DFT results

[DFT (r2SCAN)] omega-RhCu2Al7(111) slab: work function φ = 4.2 eV
[DFT-PBEsol] Ti6AuIn(111) slab in Pm-3, no. 200: work function φ = 3.8 eV
[r²SCAN+rVV10] Sc3NiSn2(100) slab in Pnma, no. 62: work function φ = 4.2 eV
[DFT (r2SCAN)] Cr2AlC MAX phase(10-10) slab: work function φ = 4.5 eV
[DFT (r2SCAN)] Th2Zn17-type Y2Co17(10-10) slab: work function φ = 4.1 eV
[DFT (r2SCAN)] C49 HfSi2(001) slab: work function φ = 4.4 eV [measured: HfSi2 (Cmcm): work function 4.51 eV (298 K)]
[DFT (r2SCAN)] Tl2Mn3Te6(130) slab in C2/m, no. 12: work function φ = 4.8 eV
[DFT (r2SCAN)] Y2Mo3Ge4(011) slab in P21/c, no. 14: work function φ = 3.5 eV
[r²SCAN+rVV10] Ag2MoCl6(0001) slab in R-3, no. 148: work function φ = 6.5 eV
[DFT (r2SCAN)] Cr3Si-type Nb3Sb(310) slab: work function φ = 3.9 eV
[DFT (r2SCAN)] La2Al7 in C2/m, (20-1) surface: work function φ = 3.8 eV
[DFT (r2SCAN)] Hf2IrGe(100) slab in P21/m, no. 11: work function φ = 4.2 eV